formula & space group & functional & result & measured \\
\hline
Mg2Ni3O8 & R-3m & r2SCAN+U & average volume per atom 10 Å³ per atom & - \\
orthorhombic FeOCl & Pmmn, no. 59 & r2SCAN+rVV10 & E$_{AFM}$ − E$_{FM}$ at the same geometry -206.8 meV per magnetic atom; shift in FM stabilisation energy relative to antiparallel order for each 1% of volume expansion 2.17 meV per magnetic atom; relative volume difference between parallel and antiparallel spin alignments (parallel minus antiparallel) 1.96 %; ratio of local moment magnitudes in the ferromagnetic state to those in the antiferromagnetic state 1.03; −Δ(E$_{FM}$ − E$_{AFM}$)/(E$_{FM}$ − E$_{AFM}$) for a 1% volume increase 1.0 %; AFM stabilization energy relative to FM order at identical geometry 207 meV per magnetic atom & - \\
tetragonal radium praseodymium tungsten oxide (Ra$_{9}$Pr$_{4}$W$_{11}$O$_{48}$) & P$\bar{4}$, no. 81 & r2SCAN meta-GGA & E$_{f}$ -2.9 eV atom⁻¹ & - \\
hexagonal Y-Ni-Os compound Y$_{2}$NiOs$_{3}$ & P6$_{3}$/mmc, no. 194 & r2SCAN meta-GGA & magnetic moment per atom 0.0 Bohr magnetons per atom & - \\
orthorhombic Mg-Ir-Be compound MgIrBe & Pnma, no. 62 & DFT (PBE) & ρ 9.06 g/cm³; E$_{coh}$ per atom 4.55 eV atom⁻¹; total density of states (TDOS) at E$_{F}$ 0.37 per eV per atom & - \\
Na2CaO2 & P-3m1 & HSE06 hybrid DFT & theoretical bandgap energy 4.4 eV & - \\
NbMoTe3I & P3m1 & r2SCAN+rVV10 & magnetic moment per atom 0.0 Bohr magnetons per atom & - \\
Co2MnSi & Pm-3m & DFT (PBE) & maximum magnetic moment on an individual atom 3.30 μ_B; volume magnetization μ$_{0M}$ 1.30 T; magnitude of the spin polarization at the Fermi level 100 %; E(lowest non-FM order) − E(FM) 16 meV per magnetic atom & Co2MnSi (L21, Fm-3m): ordered moment 3.6 μB (for Mn); Co2MnSi (full Heusler, Fm-3m): saturation magnetisation 1.27 T \\
triclinic lithium magnesium nickel oxide (Li$_{2}$Mg$_{5}$Ni$_{3}$O$_{10}$) & P$\bar{1}$, no. 2 & r2SCAN meta-GGA & E$_{f}$ -2.2 eV atom⁻¹ & - \\
L21 Rh$_{2}$MnSi & - & r2SCAN meta-GGA & bulk elastic modulus 229 GPa & - \\
Li2HfS3 & P-3m1 & r2SCAN+rVV10 & magnetic moment per atom 0.0 Bohr magnetons per atom & - \\
cubic potassium titanium fluoride (KTiF$_{3}$) & Pm$\bar{3}$m, no. 221 & r2SCAN+rVV10 & theoretical bandgap energy 0.7 eV & - \\